DFT results

According to DFT-PBE, CdPbSe2 (space group P-4m2) has a mean atomic volume of 34.9 Å³ per atom.